Within optB88-vdW//r²SCAN+rVV10, the reaction Ru(tmm)(CO)3 → C7H5O3Ru* + H* (by C-H scission; Ru(tmm)(CO)3 = tricarbonyl(trimethylenemethane)ruthenium) at a full inhibitor layer of pentanenitrile (bound by BuCN → C5H8N* + ½ H2; 2.5 per nm²) on clean Ru(0001) (A = 1.57 nm² per cell) (remark: not checked against measurements) is found to have a transition-state energy referenced to the reactants at infinite separation of 0.40 eV, an activation energy from the adsorbed state of 1.25 eV, an inhibitor-induced shift in transition-state energy (inhibited minus uninhibited surface, each at its best site) of 3.13 eV and a ΔE, separated reactants → adsorbed products of 0.04 eV.
Within rev-vdW-DF2//r²SCAN+rVV10, the reaction [CH3O]* + Ru(EtCp)(dmpd) → dmpd* + [CH3O]Ru(EtCp) (Ru(EtCp)(dmpd) = (2,4-dimethylpentadienyl)(ethylcyclopentadienyl)ruthenium) at a full inhibitor layer of trimethoxy(propyl)silane (bound by Si(nPr)(OMe)3 → SiC5H13O2* + CH3O*; 1.7 per nm²), less one molecule per cell, on bare TiN(100) (1.78 nm² cell) (remark: not checked against measurements; from a constrained structure, not a true saddle; its electronic state is in doubt) is found to have a transition-state energy referenced to the reactants at infinite separation of 1.52 eV and an activation energy from the adsorbed state of 2.35 eV.
Within ωB97M-V//r²SCAN+rVV10, the reaction O-[C3H9Si]* + Ru(EtCp)2 → O-Ru(EtCp)* + [C3H9Si]EtCp (Ru(EtCp)2 = bis(ethylcyclopentadienyl)ruthenium) at a full inhibitor layer of (dimethylamino)trimethylsilane (bound by SiMe3(NMe2) + H* → SiC3H9* + C2H7N; 2.5 per nm²) on (101) surface of α-cristobalite SiO2 with 4.9 single Si-OH groups per nm² (A = 1.63 nm² per cell) (remark: not checked against measurements; from a constrained structure, not a true saddle) is found to have a transition-state energy referenced to the reactants at infinite separation of 4.52 eV and an activation energy from the adsorbed state of 5.25 eV.
Within optB88-vdW//r²SCAN+rVV10, the reaction [CH3S]* + HfCp(NMe2)3 → NMe2* + [CH3S]Hf(C5H5)(NMe2)2 (HfCp(NMe2)3 = (cyclopentadienyl)tris(dimethylamido)hafnium) at a full inhibitor layer of methanethiol (bound by MeSH + OH* → CH3S* + H2O; 3.3 per nm²) on amorphous HfO2 with 6.7 OH/nm² (A = 1.19 nm² per cell) (remark: not checked against measurements; from a constrained structure, not a true saddle; one patch of a glass that a learned potential made; the true top may be higher) is found to have a transition-state energy referenced to the reactants at infinite separation of -0.56 eV and an activation energy from the adsorbed state of 0.70 eV.
The reaction Ta(NMe2)5 → Ta(NMe2)4* + NMe2* (Ta(NMe2)5 = pentakis(dimethylamido)tantalum) at a full inhibitor layer of bis(dimethylamino)dimethylsilane (bound by SiMe2(NMe2)2 → SiC4H12N* + C2H6N*; 1.3 per nm²) on clean W(110) (A = 1.48 nm² per cell) was studied in optB88-vdW//r²SCAN+rVV10 (remark: not checked against measurements; the inhibitors move aside, over an unknown barrier), where its transition-state energy referenced to the reactants at infinite separation equals 2.40 eV, its activation energy from the adsorbed state equals 3.31 eV and its inhibitor-induced shift in transition-state energy (inhibited minus uninhibited surface, each at its best site) equals 4.35 eV.
Within r²SCAN+rVV10, the reaction HfI4 → HfI3* + I* at a full inhibitor layer of butanethiol (bound by BuSH → C4H9S* + ½ H2; 6.1 per nm²) on clean Cu(111) (A = 1.48 nm² per cell) (remark: not checked against measurements; a higher saddle may lie on the way; an inhibitor lifts off the surface, over an unknown barrier; an unconfirmed saddle; includes a rearrangement of the surface; the inhibitors move aside, over an unknown barrier) is found to have a transition-state energy referenced to the reactants at infinite separation of 1.58 eV, an activation energy from the adsorbed state of 1.97 eV and an inhibitor-induced shift in transition-state energy (inhibited minus uninhibited surface, each at its best site) of 4.21 eV.
The reaction P=O + NH3 → P(NH2)-OH of one molecule with one P=O bond in borophosphosilicate glass with three B and two P to 14 Si (modelled as Si28B6P4O75) (mean over 3 typical bonds) was studied in rev-vdW-DF2 on r²SCAN+rVV10 geometries (remark: barely checked against measurements; the glass is a bond-switching model; probably about 0.2 eV too low, to judge by coupled cluster on molecules), where its E_TS (vs. free gas + empty glass) equals 1.39 eV.
Within HSE06-D3(BJ)//r²SCAN+rVV10, the reaction N-H* + Ti(NMe2)4 → N-Ti(NMe2)3* + HNMe2 (Ti(NMe2)4 = tetrakis(dimethylamido)titanium) at a full inhibitor layer of acetic acid (bound by AcOH + NH2* → C2H3O2* + NH3; 4.3 per nm²) on a-Si3N4 slab terminated by NH2 (4.3 nm⁻²) and NH (4.3 nm⁻²) (A = 1.16 nm² per cell) (remark: not checked against measurements; its edge-sharing tetrahedra may be unusually reactive; one patch of a glass that a learned potential made; the slab has a lower form) is found to have a transition-state energy referenced to the reactants at infinite separation of 0.82 eV, an activation energy from the adsorbed state of 1.66 eV, an inhibitor-induced shift in transition-state energy (inhibited minus uninhibited surface, each at its best site) of 1.30 eV, a ΔE, separated reactants → adsorbed products of 0.73 eV and a ΔE_rxn (separated reactants → separated products) of 0.40 eV.
The reaction O-H* + GaMe3 → O-GaMe2* + CH4 (GaMe3 = trimethylgallium) on amorphous Al2O3 with 7.2 OH/nm² (A = 1.11 nm² per cell) was studied in HSE06-D3(BJ)//r²SCAN+rVV10 (remark: r2SCAN+rVV10 missed its lab check on barriers; one patch of a glass that a learned potential made; the slab has a lower form), where its transition-state energy referenced to the reactants at infinite separation equals -0.79 eV.
The reaction Hf(NMe2)4 → Hf(NMe2)3* + NMe2* (Hf(NMe2)4 = tetrakis(dimethylamido)hafnium) on hydroxylated m-ZrO2(-111), bridging OH coverage 4.5 nm⁻² (A = 1.33 nm² per cell) was studied in HSE06-D3(BJ)//r²SCAN+rVV10 (remark: r2SCAN+rVV10 missed its lab check on barriers), where its transition-state energy referenced to the reactants at infinite separation equals -1.86 eV.
The reaction PH3(g) → PH2* + H* (dissociative adsorption) at the two atoms of one dimer (bare Si and bare Si) on clean Si(001)-2×1, with one P atom in the nearest like top site that isn't bonded to the site (2.36 nm² cell) was studied in HSE06-D3(BJ)//r²SCAN+rVV10 (remark: r2SCAN+rVV10 missed its lab check on barriers), where its apparent barrier referenced to separated reactants equals -0.61 eV and its reverse activation energy equals 1.87 eV.
Within PBE0-D3(BJ) on r²SCAN+rVV10 geometries, the reaction Si-CH3 + HF → Si-F + CH4 of one molecule with one Si-CH3 bond in amorphous carbon-doped silicon oxide (SiCOH) with a methyl/Si molar ratio of unity (represented by Si22C22O33H66) (minimum from a search over such bonds) (remark: barely checked against measurements; the glass is a bond-switching model; probably about 0.2 eV too low, to judge by coupled cluster on molecules) is found to have an E_TS (vs. free gas + empty glass) of 1.43 eV.
Within rev-vdW-DF2 on r²SCAN+rVV10 geometries, the reaction Si-H + NH3 → Si-NH2 + H2 of one molecule with one Si-H bond in Si44N62H26 model of a-SiN:H with 20% hydrogen content (at one typical bond of length 1.48 Å, where the Si under attack is bound to H at 1.48 Å and three N at 1.71, 1.75 and 1.75 Å, and the departing H to 1 Si) (remark: barely checked against measurements; the glass is a bond-switching model; probably about 0.2 eV too low, to judge by coupled cluster on molecules; the highest of 2 saddles) is found to have an E_TS (vs. free gas + empty glass) of 1.90 eV and a barrier height from the molecule's lowest-energy configuration adjacent to the bond of 1.90 eV.
The reaction HfCl4 → HfCl3* + Cl* at a full inhibitor layer of bis(dimethylamino)dimethylsilane (bound by SiMe2(NMe2)2 → SiC6H17N2* + ½ H2; 2.0 per nm²) on clean Mo(110) (A = 1.54 nm² per cell) was studied in r²SCAN+rVV10 (remark: not checked against measurements; the inhibitors move aside, over an unknown barrier; the top may be a constrained point on the way into the layer), where its transition-state energy referenced to the reactants at infinite separation equals 0.08 eV and its inhibitor-induced shift in transition-state energy (inhibited minus uninhibited surface, each at its best site) equals 3.26 eV.
Within r²SCAN on r²SCAN+rVV10 geometries, the reaction Si-O + HCl → Si-Cl + H-O of one molecule with one Si-O bond in hybrid organosilica glass (SiCOH) with CH2 substituted for one in four bridging oxygens (simulation cell Si32C16O48H32) (one 1.63 Å bond chosen for a low-energy final state, first coordination shell 3 O + 1 C around the attacked Si and 2 Si around the leaving O, whose bond angle is 148°) (remark: barely checked against measurements; the glass is a bond-switching model; probably about 0.2 eV too low, to judge by coupled cluster on molecules) is found to have an E_TS (vs. free gas + empty glass) of 1.71 eV and a barrier height from the molecule's lowest-energy configuration adjacent to the bond of 1.62 eV.